DFT results

When hexagonal ZrP (P63/mmc, no. 194) is calculated with anisotropic Eliashberg theory in PBEsol, the anisotropic Eliashberg Tc is 0.0 K.

When orthorhombic Sr2Ge (Pnma, no. 62) is calculated with r2SCAN+rVV10, the mass per unit volume is 4.14 g/cm^3, the E_hull (compound itself excluded from the hull) is -63 meV per atom and the E_coh is 3.31 eV per atom.

We ran r²SCAN on the (10-10) facet of PbHf2C MAX phase and found that its work function Φ is 3.64 eV.

We ran r²SCAN on Au3Pt2Ce (Imm2, no. 44) (remark: the magnetic order is undecided) and found that its largest local moment is 0.91 μB, its Js is 0.00 T and its magnitude of the spin polarization at the Fermi level is 0.00 %.